{"formula": "Bi2OTe2", "sg": "C2/m", "xc": "r2SCAN+D3(BJ)", "mean distance from the Te site to its first shell of neighbours [Å]": 3.010}
{"formula": "MgCd2HgTe4", "sg": "Pm", "case": "at 2 GPa", "xc": "PET-OMat-S (machine-learned potential)", "lowest optical phonon at the zone centre (negative if imaginary) [cm⁻¹]": 13.36}
{"formula": "Zr4AuIn", "sg": "P2/m", "xc": "LAK", "density of states within about 0.4 eV of the Fermi level [states/eV per atom]": 0.819}
{"formula": "BiSbSTe2", "sg": "Cm", "xc": "r2SCAN+D3(BJ)", "volume [Å³/atom]": 31}